Ge3Bi2Te6 (Cm) by SG4 -> mean density of states in a window of roughly ±0.4 eV centred on EF 0.241 states/eV per atom
La4Pt (I4/m), neutral Pt vacancy, 25-atom cell by HSE06 hybrid DFT -> mean density of states in a window of roughly ±0.4 eV centred on EF 1.088 states/eV per atom
FeRh2Pt9 (P4/mmm), Ru-on-Fe substitution, 1 out of 4 by r2SCAN meta-GGA -> mean density of states in a window of roughly ±0.4 eV centred on EF 1.184 states/eV per atom, spin polarization around the Fermi energy -4.67 %, maximum local spin moment 3.585 μB
Ni2SSe3 (C2/m) by rev-vdW-DF2 -> mean density of states in a window of roughly ±0.4 eV centred on EF 0.495 states/eV per atom
CaCuO2 (Cmmm) by DFT-LDA -> mean density of states in a window of roughly ±0.4 eV centred on EF 0.367 states/eV per atom
NbPt (P4/mmm) by r2SCAN+rVV10 -> mean density of states in a window of roughly ±0.4 eV centred on EF 0.580 states/eV per atom
Ca4AuGa3 (Pmm2), Pt-on-Au substitution, 1 out of 4 by HSE06 hybrid DFT -> mean density of states in a window of roughly ±0.4 eV centred on EF 0.496 states/eV per atom
CaY3Bi4 (P2/c) by vdW-DF3-opt2 -> mean density of states in a window of roughly ±0.4 eV centred on EF 0.433 states/eV per atom
In4N2PAs (P3m1), Si-on-P substitution, 1 out of 4 by r2SCAN meta-GGA -> mean density of states in a window of roughly ±0.4 eV centred on EF 0.136 states/eV per atom
Sc5SbTe4 (I4/m), neutral vacant Te site, supercell size: 30 atoms by GGA-PBEsol -> mean density of states in a window of roughly ±0.4 eV centred on EF 0.649 states/eV per atom
Hf2Ge (I4/mcm) by WC -> mean density of states in a window of roughly ±0.4 eV centred on EF 0.446 states/eV per atom
Pt3Ni2CuAl6 (P2/m), Fe substituting for Ni, 1 in 4 by GGA-PBEsol -> mean density of states in a window of roughly ±0.4 eV centred on EF 0.390 states/eV per atom, spin polarization around the Fermi energy -2.23 %, maximum local spin moment 0.971 μB
Co2PtTe4 (Fd-3m) by GGA-PBEsol -> mean density of states in a window of roughly ±0.4 eV centred on EF 0.427 states/eV per atom
CrMo2WPt4Pd4 (Pmm2) by WC -> mean density of states in a window of roughly ±0.4 eV centred on EF 0.721 states/eV per atom, spin polarization around the Fermi energy 14.94 %, maximum local spin moment 2.457 μB
HfTiSe3Te (P2_1/m), Bi-on-Ti substitution, 1 out of 4 by r2SCAN+D3(BJ) (remark: doubtful: the average over energy may be far from the value at the Fermi level itself, and can even change the other way) -> mean density of states in a window of roughly ±0.4 eV centred on EF 0.275 states/eV per atom
Sc3Rh2In3 (P-62m), Al-on-In substitution, 1 out of 9 by r2SCAN+SOC -> mean density of states in a window of roughly ±0.4 eV centred on EF 0.590 states/eV per atom